Simulation summary

- freestanding (101)-oriented Hf$_{0.5}$Zr$_{0.5}$O$_{2}$ thin film 8 cation layers thick, cut from the ferroelectric orthorhombic Pca2_1 phase, polar axis c, Hf and Zr in alternate planes, with 1 NH3 taken up on each face per 37 Å² cell: r2SCAN+rVV10 (remark: not checked against measurements; it may have no barrier to the lower form; only metastable) mean bond length of NH2 bound to 1 cation (at the polarization's negative face) 2.05 Å, mean Bader charge of NH2 bound to 1 cation (at the polarization's negative face) -0.57 e, mean bond length of O bound to 3 cations (at the polarization's negative face) 2.10 Å, mean Bader charge of O bound to 3 cations (at the polarization's negative face) -1.31 e, mean bond length of OH bound to 1 cation (at the polarization's negative face) 1.95 Å, mean Bader charge of OH bound to 1 cation (at the polarization's negative face) -0.65 e